Calculated properties

- Y2Pt8Sb [Amm2, No. 38]: DFT (r2SCAN) electrons per atom (filled shells, Sb 5p) 3.3, band centre from the Fermi level (filled shells, Sb 5p) -4.60 eV
- Ra2YbAg5S6 [C2/m, No. 12]: DFT (r2SCAN) states at the Fermi level per eV per atom of its element (Ag 4d) 0.15, states at the Fermi level per eV per atom of its element (Ra 6d) 0.034, states at the Fermi level per eV per atom of its element (Yb 5d) 0.027, states at the Fermi level per eV per atom of its element (Yb 4f) 3.09, states at the Fermi level per eV per atom of its element (S 3p) 0.32
- NiAu6Zn12 [R-3m, No. 166]: DFT (r2SCAN) energy of formation -0.14 eV/atom
- Li3SnV4O12 [P1, No. 1]: r²SCAN+U field gradient Vzz (Sn) 5.66 ×10²¹ V/m², field gradient's asymmetry (Sn) 0.59
- Na2CdPuS4 [P2/m, No. 10]: DFT (r2SCAN) electron density of states mass 10 m_e, effective density of conduction states at 300 K 8.4e+20 per cm³, distance to the next conduction band of its spin 0.00 eV, hole mass 1.8 m_e, hole density of states mass 2.1 m_e, effective density of valence states at 300 K 7.4e+19 per cm³
- Mg14NiSn [P-6m2, No. 187]: DFT (r2SCAN) electrons per atom (filled shells, Ni 3d) 9.1, band centre from the Fermi level (filled shells, Ni 3d) -1.28 eV, electrons per atom (filled shells, Sn 5s) 1.8, band centre from the Fermi level (filled shells, Sn 5s) -7.60 eV, electrons per atom (filled shells, Sn 5p) 4.2, band centre from the Fermi level (filled shells, Sn 5p) -3.03 eV
- Ba2HgBr6 [P21/c]: r²SCAN+rVV10 calculated least direct gap 2.59 eV, calculated band gap with spin-orbit coupling 2.54 eV
- LaInWO6 [P-31c]: DFT (r2SCAN) quadrupole coupling size (O) 1.13 MHz, highest NQR line (O) 0.303 MHz
- half-Heusler LuNiSb [F-43m, No. 216]: r²SCAN shifted to the HSE06 gap direct absorption at 589 nm 37 per μm, efficiency of an ideal solar cell 0.5 μm thick by direct absorption 2.5 %
- Sr3ScIrO6 [R-3c, No. 167]: DFT (r2SCAN) bulk over shear modulus 1.86, longitudinal sound speed 5.72 km/s, transverse sound speed 3.20 km/s, mean sound speed 3.56 km/s, Debye temperature 444 K, minimum lattice thermal conductivity 1.2 W/(m K)
- MoRhPt2 [Pmm2, No. 25]: DFT (r2SCAN) resistivity times mean free path along worst axis 12.5 ×10⁻¹⁶ Ω m²
- CaNiIn [Pnma, No. 62]: DFT (r2SCAN) mean Bader charge (Ca) 1.33 e, mean Bader charge (Ni) -0.84 e, mean Bader charge (In) -0.49 e
- Li6O(AsO4)Br [F-43m, No. 216]: r²SCAN+SOC valence split off energy 0.13 eV, valence spin splitting 0.00 meV, conduction spin splitting 0.00 meV
- SrNi3Zn2 [P6/mmm, No. 191]: DFT (r2SCAN) resistivity times mean free path along worst axis 21.0 ×10⁻¹⁶ Ω m²
- Au(SeH)Se [C2/m, No. 12]: r²SCAN+rVV10 mean Bader charge (Au) 0.15 e, mean Bader charge (H) 0.01 e, mean Bader charge (Se) -0.08 e
- Li4RuSiO6 [C2, No. 5]: DFT (r2SCAN) electron mass (at 2° from the normal to the bc plane) 4.0 m_e, electron mass (at 2° from c) 6.9 m_e, electron mass (along b) 7.2 m_e
- Au2AlSn [P2_1/m, No. 11]: DFT (r2SCAN) interband ε2 (3 eV) 12, interband ε2 (5 eV) 4.3
- CsTlCdBr4 [P2_1/m, No. 11]: r²SCAN+rVV10 distance to the next valence band 0.15 eV
- Ca3P2F [C2/c, No. 15]: DFT (r2SCAN) electrons per atom (filled shells, P 3p) 4.7, band centre from the valence band top (filled shells, P 3p) -1.43 eV, electrons per atom (filled shells, F 2p) 5.8, band centre from the valence band top (filled shells, F 2p) -6.46 eV
- KTcCl5 [P-1, No. 2]: r²SCAN+rVV10 electrons per atom (filled shells, K 3p) 6.0, band centre from the valence band top (filled shells, K 3p) -12.17 eV, electrons per atom (filled shells, Tc 4d) 5.1, band centre from the valence band top (filled shells, Tc 4d) -3.07 eV, electrons per atom (filled shells, Cl 3p) 5.4, band centre from the valence band top (filled shells, Cl 3p) -2.43 eV
- K6OSe2 [P-3m1, No. 164]: hybrid DFT (HSE06) calculated band gap 2.82 eV
- Cs2AgIrF6 [Fm-3m, No. 225]: hybrid DFT (HSE06) calculated least direct gap 3.58 eV, calculated band gap with spin-orbit coupling 3.24 eV, calculated least direct gap with spin-orbit coupling 3.24 eV
- Ca2MgAg5 [I4/mmm, No. 139]: DFT (r2SCAN) states at the Fermi level per eV per atom of its element (Ca 3d) 0.43, states at the Fermi level per eV per atom of its element (Ag 4d) 0.027
- HI3O8 [P2_1/c, No. 14]: r²SCAN+rVV10 electron mass (at 19° from the normal to the ab plane) 0.34 m_e, electron mass (along b) 1.0 m_e, electron mass (at 19° from a) 1.3 m_e
- Ni5As2 [P6_3cm, No. 185]: DFT (r2SCAN) energy of formation -0.21 eV/atom; vs measured: formation enthalpy = -251.1 kJ/mol (single crystal, 298.15 K)
- Ba2PdPtSn4 [Amm2]: DFT (r2SCAN) nearest neighbours (Pd–Sn) 2.77 Å, nearest neighbours (Pt–Sn) 2.77 Å, nearest neighbours (Ba–Sn) 3.52 Å
- TlInNpBr6 [P4_2nm, No. 102]: r²SCAN+U net moment 0.00 μB/atom
- Ac2PaN4 [Pbam, No. 55]: DFT (r2SCAN) states at Fermi level with spin-orbit coupling 0.69 per eV per atom
- Tl3Mg2Cl7 [Cmmm]: r²SCAN+rVV10 electrons per atom (filled shells, Tl 6s) 1.9, band centre from the valence band top (filled shells, Tl 6s) -2.97 eV, electrons per atom (filled shells, Tl 6p) 0.7, electrons per atom (filled shells, Cl 3p) 5.6, band centre from the valence band top (filled shells, Cl 3p) -1.69 eV
- Ca4PBr5 [C2/m, No. 12]: r²SCAN+rVV10 energy of formation -2.12 eV/atom
- V3Rh5Pd [P63/mcm]: DFT (r2SCAN) net moment 0.22 μB/atom
- Pu2Br3F [C2/m]: r²SCAN+rVV10 net moment 2.00 μB/atom